Calculated properties

monoclinic Bi₃AsSe₂ (C2/c, monoclinic) by r2SCAN+rVV10 → ρ_calc 8.69 g/cm3, formation energy with respect to competing phases 120 meV atom⁻¹, cohesive energy per atom 2.82 eV/atom, total density of states (TDOS) at EF 0.48 per eV per atom